Simulation summary

crystal	case	theory	remark	Arrhenius parameter E_a for the rate constant from the adsorbed state at 250 °C [eV]	log10 k_fwd (k_fwd in s⁻¹, adsorbed reactant) at 250 °C	log10 of the backward rate constant (s⁻¹) at 250 °C	activation energy from the local Arrhenius slope for gaseous product desorption at 250 °C [eV]	log10 of the desorption rate constant of the gaseous product in s⁻¹ at 250 °C	log10 of the reactive sticking coefficient at 250 °C
amorphous HfO2 with 6.7 OH per nm²	reaction C8H17S* + H2O → OctSH + OH* at a full inhibitor layer of 1-octanethiol (bound by OctSH + OH* → C8H17S* + H2O; 4.2 per nm²), 1.19 nm² cell, gas at 10 Pa	transition-state theory on rev-vdW-DF2//r2SCAN+rVV10	r2SCAN+rVV10 missed its lab check on layers' densities and losses; one patch of a glass that a learned potential made	0.69	6.0	2.9	1.48	6.1	-2.3